First-principles data

We ran TASK on interstitial H near the interface of Al2O3 on cation-terminated In0.5Ga0.5As(001) (4.4 Å into the amorphous Al2O3 from interface 1, the upper cation-terminated (001) face of In0.5Ga0.5As against Al2O3, bonded to 1 O at charge +1, bonded to 1 Al at charge -1) (remark: one site in one model; one charge is only metastable; not converged with the cell's size; its depth differs with its charge; the same calculation in HSE06 missed its lab check) and found that its +1/0 CTL relative to the In0.5Ga0.5As VBM is 3.50 eV and its +1/-1 CTL relative to the In0.5Ga0.5As VBM is 1.30 eV.

We ran DFT-r2SCAN on an In vacancy near the interface of pseudomorphic In0.5Ga0.5As on InP(001) (distance from interface 1 into In0.5Ga0.5As = 5.1 Å, 4 bonds to As) (remark: one site in one model; one charge is only metastable; the defect moves or rebonds away from this site; not converged with the cell's size; the same calculation in HSE06 missed its lab check) and found that its +3/+1 CTL relative to the In0.5Ga0.5As VBM is -0.21 eV, its +2/+1 CTL relative to the In0.5Ga0.5As VBM is -0.44 eV, its +1/0 CTL relative to the In0.5Ga0.5As VBM is 0.53 eV and its +1/-2 CTL relative to the In0.5Ga0.5As VBM is 0.23 eV.